With HSE06, we obtain for Ta_{Zr}–Sr_{Zr} in monoclinic zirconium(IV) oxide (charge -2, spin 1/2, about C1 symmetry, nucleus: Zr with 7 O at 2.06 to 2.27 Å, 3.42 Å from the atom with the most spin) (remark: hardly checked against measurements for such a metal; the isotropic part lacks core polarization) an axial ⁹¹Zr hyperfine coupling b (A∥ = a + 2b) of 0.51 MHz.
With HSE06, we obtain for Ga on Hf's site next to N on O's site in HfZrO4 [Pc] (polar orthorhombic phase, Hf and Zr in alternate (001) planes, charge +3, spin 1/2, on the O site with 1 Hf and 2 Zr at a mean 2.11 Å, about C1 symmetry, nucleus: Zr with 7 O at 2.03 to 2.36 Å, 3.31 Å from the atom with the most spin) (remark: the isotropic part lacks core polarization) an axial ⁹¹Zr hyperfine coupling b (A∥ = a + 2b) of -1.93 MHz.